Crystal; Symmetry; Method; Remark; Result
CIn4Cl6O; No. 160; HSE06+D3(BJ); -; formation enthalpy -0.8 eV per atom
As2S2Se; No. 166; r2SCAN+rVV10+SOC; -; atomic volume 21 Å3/atom
RbZnScBr6; No. 149; DFT (r2SCAN); doubtful; harmonic mean of the directional hole effective masses 2.076 mₑ
NbPt2Zn3; P4/mmm; DFT (PBEsol); -; resistivity ρ at 300 K 11 micro-ohm cm